| Formula | Space group | Case | experiment | Functional | Remark | Surface energy [J/m²] |
|---|---|---|---|---|---|---|
| Ti | P6_3/mmc, no. 194 | (0001)-oriented surface, without surface reconstruction | Ti (Im-3m): mean surface energy = 1.7 J/m² (high temperature, near melting point) | GGA-PBEsol | not checked against measurements | 2.16 |